Calculated properties

Ga2AgMg6 (P-62m)
functional: PBEsol
remark: without LO-TO splitting
highest Γ-point phonon frequency: 263 cm^-1